DFT results

We ran optB88-vdW on Co2WB4 (space group Immm) and found that its near-Fermi-level density of states (DOS, window half-width ≈ 0.2 eV) is 0.251 states/eV per atom. We ran HSE06 on AlGaAsSb (space group P3m1) and found that its computed minimum direct band gap is 0.898 eV. When Zr2Ge (space group I4/mcm) is calculated with MACE-MPA-0 (machine-learned potential), the softest optical mode frequency at q = 0 (negative if unstable) is 103.1 1/cm. When VMnGa (space group I4mm) is calculated with MN15-L, the near-Fermi-level density of states (DOS, window half-width ≈ 0.2 eV) is 0.929 states/eV per atom and the average v_F is 2.481 10⁵ m/s.